Within LDA, an isolated sheet of YZrCl2 is found to have a density of states within about 0.2 eV of the Fermi level of 0.945 states/eV per atom.
niobium phosphide (space group Fm-3m) was studied in r2SCAN, where its density of states within about 0.2 eV of the Fermi level equals 0.669 states/eV per atom.
Within r2SCAN, NbMoCN (space group P3m1) (-1.2% biaxial strain in the (0001) plane) is found to have a density of states within about 0.2 eV of the Fermi level of 0.261 states/eV per atom.
Within LDA, 1T-vanadium disulfide (on the lattice of TiS2) is found to have a density of states within about 0.2 eV of the Fermi level of 0.662 states/eV per atom, a mean Fermi velocity of 1.841 10⁵ m/s, a spin polarisation near the Fermi level of 26.04 % and a largest spin moment on one atom of 0.769 μB.